Calculated properties

formula & symmetry & case & method & remark & result \\
\hline
C11b WSi$_2$ ($\bar{3}$ 0 $\bar{1}$)/(5 $\bar{3}$ 4) 45° asymmetric grain boundary & - & - & LAK + Landauer transport & the same calculation in r2SCAN missed its lab check on pure metals' clean boundaries; sensitive to the cell, as the crystal has few channels; a form of nearly equal energy has another resistance & AR 24.4 fΩ m²; average reflection probability R for electrons incident from the ($\bar{3}$ 0 $\bar{1}$) grain 76.1 %; average reflection probability R for electrons incident from the (5 $\bar{3}$ 4) grain 77.0 %; G/A (Landauer) 0.03134 ×10¹⁵ S/m² \\
aqueous Ge(OH)3-OGeH3 & - & before any attack on the bond shown by the dash & B3LYP-D4/C-PCM & - & length of the Ge–O bond to the leaving group 1.753 Å \\
a-HfO$_2$ (6.7 OH/nm²) & - & tetrakis(dimethylamido)hafnium adsorbed on a full inhibitor layer of chlorotrimethylsilane (bound by SiMe3Cl + H* → SiC3H9* + HCl; 2.5 per nm²), surface cell area 1.19 nm², p = 10 Pa & transition-state theory on ωB97M-V//r2SCAN+rVV10 & not checked against measurements; one patch of a glass that a learned potential made; with estimated vibrations & log10 of the equilibrium fractional coverage by the intact molecule at 250 °C, ignoring reactions -5.8 \\
H⁻ formation from gaseous TeHCl by electron-induced ion-pair dissociation, leaving TeCl⁺ & - & - & ωB97M-V//ωB97X-D3(BJ) & not checked against measurements & thermochemical threshold E$_{th}$(0 K) 10.67 eV \\
As-substituted Si$_3$Ge (P-4m2, 12.5% of the Ge sublattice, dopant concentration 1.5×10²¹ cm⁻³) & - & atomically ordered alloy, neutral dopants on a regular lattice, r2SCAN cell of the dopant-free crystal, SOC off & r2SCAN meta-GGA & not checked against measurements & number of delocalised electrons contributed per dopant 1 \\
Rh$_3$Te$_8$ & No. 148 & r2SCAN-relaxed structure & r2SCAN + Boltzmann transport with a constant mean free path & this method missed its lab check; without dispersion, so weakly bound layers or chains may lie too far apart; so anisotropic that a polycrystal's value can lie far from the mean & Hall carrier concentration n$_H$ at 295 K (from the magnitude of the mean R$_H$) 0.358 ×10²² cm⁻³; Hall mobility per nanometre of carrier mean free path (T = 295 K) 4.48 cm2/V·s \\
AlHCp adsorbed on Al-terminated Al3Ta(110) & - & - & rev-vdW-DF2 & - & shortest bond between an Al atom of the adsorbate and an Al atom of the surface 2.59 Å; d(Al_ads–Ta_surf), shortest 2.61 Å; d(H_ads–Al_surf), shortest 1.80 Å; maximum Al-C bond length within the adsorbate 2.48 Å; maximum C–C bond distance in the adsorbate 1.45 Å; Al–H bond length in the adsorbate 1.77 Å \\
rhombohedral barium titanium oxide & No. 160 & Al$_{\mathrm{Ti}}$ defect, under the most favourable growth conditions for the dopant, Δμ_Al = -7.01 eV and Δμ_Ti = -8.9 eV relative to the elemental phases & r2SCAN with HSE06 band edges + a polaron self-interaction correction & not checked against measurements & defect formation energy of the 0 charge state for E$_F$ at the valence band edge 1.75 eV \\
gas-phase reaction Ru(chd)(CO)2 + HOSiH2OSiH2OH → RuH(OSiH2OSiH2OH)(chd)(CO)2 & - & second reactant: a molecular model of a pair of neighbouring silanols; surface modeled: silica; chd: 1,3-cyclohexadiene & transition-state theory with Eckart tunneling on PW6B95-D3(BJ)//ωB97X-D3(BJ) & not checked against measurements; a proton relay through the neighboring OH wasn't searched, and can be far lower & log₁₀[k$_∞$(100 °C)/(cm³ molec⁻¹ s⁻¹)] -26.7; log₁₀[k$_∞$(200 °C)/(cm³ molec⁻¹ s⁻¹)] -24.7; log₁₀[k$_∞$(300 °C)/(cm³ molec⁻¹ s⁻¹)] -23.3; log₁₀[k$_∞$(400 °C)/(cm³ molec⁻¹ s⁻¹)] -22.3 \\
bare Ru(0001) & - & Al atom (in CH3Al; bonded to C, and to 3 Ru of the surface) of reacted AlMe2Cl (split into CH3Al (on Ru), CH3 (on Ru) and Cl (on Ru)), coverage 0.99 per nm² & RPBE ΔSCF on r2SCAN+rVV10 geometries & not checked against measurements; other products may be lower & Al 2p3/2 core-level shift (CLS) referenced to Al coordinated by 2 C and Cl in the free AlMe2Cl molecule, aligned to the vacuum level by adding the adsorbate-free surface's work function -3.23 eV \\
amorphous In-Ga-Zn oxide (In:Ga:Zn = 3:1:1) & - & O atom (neighbours Ga at 1.84 Å (which has 4 O), Zn at 2.04 Å (4 O), Zn at 2.07 Å (5 O), In at 2.15 Å (6 O)), defect-free, quenched sample 2, 1 eV broadening, energy scale calibrated to ZnO's measured peak & r2SCAN with a full core hole & not checked against measurements; a learned potential made the glass & σ$_{peak}$ (O K-edge absorption, 1st of 2 peaks) 1.11 Mb; peak absorption cross section at the oxygen K edge (2nd peak out of 2) 0.99 Mb \\
gas-phase electron-impact dissociative ionization NbF$_2$Cl + e⁻ → Cl⁺ + NbF$_2$ + 2e⁻ & - & - & PBE0-D3(BJ)//ωB97X-D3(BJ) & not checked against measurements & thermochemical threshold E$_{th}$(0 K) 17.34 eV \\
gas-phase reaction Si(NMe2)3(OiPr) → Si(NMe2)3(OH) + propene & - & - & PBE0-D3(BJ) & not checked against measurements & single-step barrier height in enthalpy at 298 K 251.9 kJ mol⁻¹; S$_{TS}$ − S$_{reactants}$ at 298 K and 1 bar, single step 8 J/(mol K) \\
amorphous In-Ga-Zn oxide (In:Ga:Zn = 4:1:1) & - & H atom (neighbours Ga at 1.79 Å (which has 4 O), In at 1.84 Å (5 O); nearest O at 2.47 and 2.49 Å) at an O vacancy holding one H (charge 0; as H on metal; the missing O was bonded to 1 In and 2 Ga; nearest metals In at 1.9 Å, Zn at 2.0 Å, In at 2.4 Å, In at 2.5 Å and Ga at 3.4 Å) & r2SCAN meta-GGA & not checked against measurements; a learned potential made the glass; the structure isn't a minimum in HSE06; this form is never the stable one in HSE06 & isotropic ¹H HFCC 9.1 MHz; smallest-magnitude principal value of the ¹H hyperfine tensor 8.3 MHz; principal hyperfine parameter A$_{ii}$ of ¹H (second largest in magnitude) 8.6 MHz; principal value of A(¹H) with the largest magnitude 10.4 MHz \\
single Al atom on unsupported 1H-phase WSe$_2$ monolayer with one substitutional O at an upper-face Se site & - & - & HSE06+rVV10 on r2SCAN+rVV10 geometries & not checked against measurements & penetration barrier from above, relative to the landing site 3.05 eV; penetration barrier from below, relative to the landing site 2.17 eV \\
the reaction cyclo[CCCHCHCH]* → CCHCHCHC* on Mo/Si-terminated tetragonal MoSi2(110) & - & - & rev-vdW-DF2 & not checked against measurements & energy of reaction with all species adsorbed separately 0.48 eV \\
anatase TiO2 with 4 In for Ti and 2 O vacancies in 8 formula units & - & lowest arrangement found, stress-free, space group C2/m, the ideal anatase cell's axes a ≤ b & PBEsol on r2SCAN+rVV10 geometries & this method missed its lab check; the anatase cell is partly reconstructed & a-axis high-frequency permittivity ε$_∞$ 4.43; optical dielectric constant along the b axis 4.59; ε$_∞$ (E ∥ c) 4.71 \\
the gas-phase reaction Pt(CO)3(PEt3) → Pt(CO)3 + PEt3 & - & - & a collision-limit estimate on r2SCAN-D4//PBE0-D3(BJ) & not checked against measurements & upper-limit estimate of log10(k$_∞$ / s⁻¹) at T = 200 °C 4.6; upper-limit estimate of log10(k$_∞$ / s⁻¹) at T = 300 °C 7.2; upper-limit estimate of log10(k$_∞$ / s⁻¹) at T = 400 °C 9.0 \\
Pt (111), bare & - & tetrakis(dimethylamido)hafnium adsorbed on a full inhibitor layer of (dimethylamino)trimethylsilane (bound by SiMe3(NMe2) → SiC5H14N* + ½ H2; 1.8 per nm²), cell footprint 1.67 nm² & r2SCAN+rVV10 & - & minimum interatomic distance between Hf of the adsorbed molecule and H of the inhibitor layer 3.07 Å; h(Hf) of the precursor above the uppermost heavy atom of the unperturbed layer 1.7 Å; net molecular charge in the adsorbed state (Bader partitioning) 0.01 e \\
the reaction N2* → 2 N* on Si-terminated ZrSi2(021) (axes c < a < b) & - & - & r2SCAN+rVV10//rev-vdW-DF2 & the same calculation in rev-vdW-DF2 missed its lab check & forward activation barrier from the adsorbed reactant 1.13 eV; E$_{TS}$ − E(gas-phase reactant) 0.78 eV \\
clean amorphous InGaZnO$_4$ & - & N atom (in C10H30N5Ta; bonded to 2 C and Ta; one of 3 alike) of reacted Ta(NMe2)5 (split into C8H24N4Ta (on Ga and O) and C2H6N (on Ga)), surface coverage 0.86 nm⁻² & PBEsol ΔSCF on r2SCAN+rVV10 geometries & its lab check passed, but had no case like this; one small patch, and a learned potential made the glass; other products may be lower & N 1s BE (vs. E$_{vac}$ of the adsorbate-free surface, one-point calibration to experiment) 403.93 eV \\
SiH$_2$Cl$_2$* → SiHCl$_2$* + H* on the Si-terminated CoSi$_2$(111) surface & - & - & optB88-vdW//rev-vdW-DF2 & the same calculation in rev-vdW-DF2 missed its lab check; the saddle is mainly another motion than the bond's breaking & forward activation barrier from the adsorbed reactant 0.40 eV; E$_{TS}$ − E(gas-phase reactant) -0.04 eV \\
isolated system of one neutral lutetium atom and one neutral gold atom & - & lowest electronic state obtained, classical binary collision, repulsive part of the potential only, energy in the centre-of-mass frame & scalar-relativistic CCSD(T) & not checked against measurements & momentum-transport cross section for collisions at 100 eV 5.36 Å²; momentum-transport cross section for collisions at 300 eV 3.58 Å² \\
isolated system of one neutral carbon atom and one neutral neon atom & - & zero of energy at infinitely separated atoms, lowest electronic state obtained & scalar-relativistic LDA & not checked against measurements & E$_{int}$ at R = 0.7 Å 51.97 eV; E$_{int}$ at R = 0.8 Å 29.34 eV; E$_{int}$ at R = 0.9 Å 17.04 eV; E$_{int}$ at R = 1 Å 10.23 eV; E$_{int}$ at R = 1.1 Å 6.354 eV; E$_{int}$ at R = 1.2 Å 4.053 eV \\
gaseous TaO(NH2)3 & - & name: triamidooxotantalum & ωB97M-V//ωB97X-D3(BJ) & not checked against measurements; the ion is at best metastable; a dipole-bound anion wouldn't show in this basis & adiabatic electron affinity (EA_a) -0.32 eV \\
polar orthorhombic (Pca21) ZrO2 with uncompensated vacancies on 3.12% of the O sites & - & stress-free, Zr32O62 cell, uniform polarization reversal with oxygen crossing the cation planes, through Pbcm & HSE06 on r2SCAN+rVV10 geometries & - & computed E$_g$ (at the transition state) 2.47 eV \\
HfZrO4 & Pc & Sr on Hf's site next to interstitial H, polar orthorhombic phase, Hf and Zr in alternate (001) planes, charge -3, C1 symmetry, local vibrational mode: the 3rd highest of 3 & HSE06 at r2SCAN's lattice & - & harmonic frequency 1133 cm-1 \\
perovskite SrTiO$_3$:Hf (6 Hf_Ti per 8 f.u.) & - & space group P21, single quasi-random configuration, relaxed stress-free cell, referred to pseudocubic axes a ≤ b ≤ c & DFT-LDA & not checked against measurements & lattice parameter a 3.991 Å; b 3.995 Å; lattice constant c 3.998 Å; formula-unit volume 63.76 Å3; mean metal–anion–metal bridging angle between octahedra 158.6 degrees; largest deviation of α, β or γ from 90° 0.1 degrees \\
clean Si(001)-2×1 & - & reaction GeH4(g) → GeH3* + H* (dissociative adsorption) at the two atoms of one dimer (bare Ge and bare Ge), 2.36 nm² cell & rev-vdW-DF2//r2SCAN+rVV10 & not checked against measurements & adsorption energy prior to reaction, negative for binding -0.39 eV; E(product) − E(separated reactants) -1.46 eV \\
wurtzite GaN co-doped with Li (8.33% of cation sites) and Ta (8.33% of cation sites) & - & fully relaxed, single Ga$_{40}$Li$_4$Ta$_4$N$_{48}$ SQS, single domain & GGA-PBEsol & the same calculation in r2SCAN+rVV10 missed its lab check & piezoelectric strain coefficient d$_{33}$ 4.4 pm/V; piezoelectric strain coefficient d$_{31}$ -2.1 pm/V; piezoelectric strain coefficient d$_{15}$ -2.9 pm/V; effective thin-film piezoelectric constant d33,f, clamped in plane, along c 3.08 pm/V \\
C-doped Σ9 (221)[1$\bar{1}$0] symmetric tilt grain boundary in fcc Ir & - & areal solute density 1.13 atoms/nm² & RPBE & the same calculation in r2SCAN missed its lab check & minimum segregation energy over all sites, relative to the most stable bulk Ir site (negative if bound) -1.52 eV \\
the gas-phase ion-pair formation e⁻ + AlMe3(PMe3) → AlMe3⁻ + PMe3⁺ + e⁻ & - & - & ωB97M-V//ωB97X-D3(BJ) & not checked against measurements & thermochemical threshold E$_{th}$(0 K) 8.85 eV \\